DFT results

tristrontium diphosphide (Sr<sub>3</sub>P<sub>2</sub>) [I-42d] by r2SCAN+rVV10 => κ<sub>L</sub> along a at 300 K (BTE, r2SCAN) 1.34 W m⁻¹ K⁻¹, lattice thermal conductivity along the b axis at 300 K (BTE, r2SCAN) 1.34 W m⁻¹ K⁻¹, lattice thermal conductivity along [001] at 300 K obtained by solving the BTE with r2SCAN force constants 1.39 W m⁻¹ K⁻¹, Λ<sub>50</sub> at 300 K (phonon BTE, r2SCAN) 35.9 nm, average lattice thermal conductivity κ<sub>L</sub> at 300 K without isotope scattering (Boltzmann transport equation, r2SCAN) 1.35 W m⁻¹ K⁻¹, relative weight of four-phonon processes in the scattering of heat-conducting phonons at 300 K (r2SCAN Boltzmann transport) 7.0 %